Computed values

With HSE06, we obtain for Rb4Ta3SbO12 (space group R3m, no. 160) a formation energy of -2.34 eV per atom.
Calculations on Hg3Ge3Si5O17 (space group P1, no. 1) with r2SCAN yield a formation energy of -2.19 eV per atom.